| formula | space group | case | theory | remark | phonon frequency f_50 at 50% of the accumulated κph [THz] | phonon mean-free-path threshold below which 50% of heat conduction occurs [nm] |
|---|---|---|---|---|---|---|
| wurtzite GaN | P63mc | P on Ga's site, charge +2, no free-carrier scattering, 1e20 defects/cm³, 300 K, relaxation-time approximation | r²SCAN + T-matrix and Boltzmann transport | this method missed its lab check on dopants that give free carriers; the defect's scattering is probably a little low | 2.2 | 860 |
| magnesia | - | Mg-site As, q = +3, defect density 1×10²⁰ cm⁻³, RTA at 300 K, without phonon-carrier scattering | PBEsol (partly with r²SCAN force constants) + T-matrix and Boltzmann transport | the same calculation in r2SCAN missed its lab check on dopants that give free carriers; the defect's scattering is probably a little low | 5.5 | 29 |
| cubic diamond (carbon) | - | substitutional Be atom, q = -2, defect density 1×10²⁰ cm⁻³, RTA at 300 K, without phonon-carrier scattering | PBEsol (partly with r²SCAN force constants) + T-matrix and Boltzmann transport | the same calculation in r2SCAN missed its lab check on dopants that give free carriers; from a small supercell, whose images affect the defect strongly | 9.0 | 810 |
| elemental silicon | - | interstitial Zn atom, uncharged defects at 1E20/cm3, 300 K, relaxation-time approx. | PBEsol (partly with r²SCAN force constants) + T-matrix and Boltzmann transport | the same calculation in r2SCAN missed its lab check; from a small supercell, whose images affect the defect strongly | 1.4 | 1400 |